Simulation summary

With SG4, we obtain for NaRbBi2S4 (C2) a computed direct gap E_g,dir of 1.601 eV.
With DD-RSH-CAM, we obtain for Rb3TlCl4 (I4/mmm) ((100) in-plane biaxial strain of +1.5%) a computed direct gap E_g,dir of 6.618 eV.
With HSE, we obtain for Sn3O4 (P21/c) a computed direct gap E_g,dir of 3.051 eV.
With HSE, we obtain for Rb2ZrClI3Br2 (Cm) (+2% uniaxial strain along [001]) a computed direct gap E_g,dir of 2.990 eV.
With HSE, we obtain for Ag2HgO4 (I41/a) a computed direct gap E_g,dir of 1.897 eV.
With HSE, we obtain for Cd2ZnO3 (Cc) a computed direct gap E_g,dir of 1.264 eV.
Calculations on Al3PAs2 (P3m1) ((0001) in-plane biaxial strain of +2.4%) with HSE yield a computed direct gap E_g,dir of 2.577 eV.
Calculations on SnGe2Si2 (Imm2) with HSE yield a computed direct gap E_g,dir of 0.542 eV.
With DD-PBE0+SOC, we obtain for CsNbCl6 (R-3) (at 6 GPa) a computed direct gap E_g,dir of 3.946 eV.
Calculations on ZrSi2N4 (R3m) with HSEsol yield a computed direct gap E_g,dir of 3.253 eV.
Calculations on Zn2SnGeN4 (I-4) (uniaxial strain ε = -0.5% along [001]) with PBEsol0+SOC yield a computed direct gap E_g,dir of 2.644 eV.
Calculations on Cu2InGaS4 (I-4) (on the lattice of Cu2InGaSe4) with HSE yield a computed direct gap E_g,dir of 1.194 eV.
Calculations on NaLuSb2O6 (R3) with HSE yield a computed direct gap E_g,dir of 3.243 eV.
With GLLB-SC, we obtain for MgPbP2 (I-42d) (cell parameters taken from MgGeP2) a computed direct gap E_g,dir of 1.713 eV.
Calculations on Ca2BiBr (R-3m) (uniaxial strain ε = +1% along [0001]) with r²SCAN yield a computed direct gap E_g,dir of 1.020 eV.
Calculations on NaAl2BiO6 (R3) (cell parameters taken from NaTi2BiO6) with HSE yield a computed direct gap E_g,dir of 1.869 eV.